DFT results

* Ba2NbTaO6 (P4/mmm): LAK average DOS within approximately ±0.2 eV of the Fermi level 0.251 states/eV per atom
* rhombohedral Sr2Cd4TlIn (R-3m, No. 166): DFT-PBE average DOS within approximately ±0.2 eV of the Fermi level 0.393 states/eV per atom
* W2Si3C5 (I-4m2), -3% biaxial strain in the (001) plane, other dimensions held: r2SCAN+rVV10 (remark: doubtful: the average over energy may be far from the value at the Fermi level itself, and can even change the other way) average DOS within approximately ±0.2 eV of the Fermi level 0.326 states/eV per atom
* L10 NiFe, ε_[001] = +1%, uniaxial: revPBE average DOS within approximately ±0.2 eV of the Fermi level 0.654 states/eV per atom, average electron speed at the Fermi level 4.597 10⁵ m/s, near-EF spin polarization -50.07 %, highest spin magnetic moment among all atomic sites 2.696 μ_B, energy relative to the unstrained structure 0.860 meV per atom, longitudinal stress in uniaxial tension (+) or compression (−) 2.191 GPa; vs measured: unstrained Fe0.5Ni0.5 (alloy, Fm-3m): ordered moment = 2.54 μB (single crystal, for Fe, 300 K, disordered, neutron scattering)
* orthorhombic ordered PtGe0.5Si0.5 (Pmn2_1, No. 31), (010) plane strained biaxially by -0.75%: AM05 (remark: doubtful: the k-mesh, or the interpolation on it, may be too coarse) average DOS within approximately ±0.2 eV of the Fermi level 0.242 states/eV per atom
* rhombohedral CoRu (R-3m, No. 166): DFT-r2SCAN (remark: not the ground state) average DOS within approximately ±0.2 eV of the Fermi level 1.261 states/eV per atom, average electron speed at the Fermi level 4.131 10⁵ m/s
* tetragonal ThRu2Ge2 (I4/mmm, No. 139), ε_[110] = +1.6%, uniaxial: DFT-PBEsol average DOS within approximately ±0.2 eV of the Fermi level 0.479 states/eV per atom, energy relative to the unstrained structure 3.432 meV per atom, longitudinal stress in uniaxial tension (+) or compression (−) 3.877 GPa
* NbWTe4, sheet, +0.75% uniaxial strain in its plane, at right angles to a shortest lattice vector: DFT-PBE average DOS within approximately ±0.2 eV of the Fermi level 0.667 states/eV per atom, energy relative to the unstrained structure 0.576 meV per atom, uniaxial membrane stress (negative in compression) 0.628 N/m
* trigonal Hf2TiCN2 (P-3m1, No. 164): DFT-r2SCAN average DOS within approximately ±0.2 eV of the Fermi level 0.330 states/eV per atom
* orthorhombic Sn2TiTaO6 (Pmm2, No. 25): optB88-vdW average DOS within approximately ±0.2 eV of the Fermi level 0.398 states/eV per atom
* hexagonal Ti3Ni3GeSi2 (P-62m, No. 189), at 12 gigapascals: DFT-PBEsol average DOS within approximately ±0.2 eV of the Fermi level 0.589 states/eV per atom
* trigonal MoTaS2Se2 (P3m1, No. 156): PBE+D3(BJ) average DOS within approximately ±0.2 eV of the Fermi level 0.433 states/eV per atom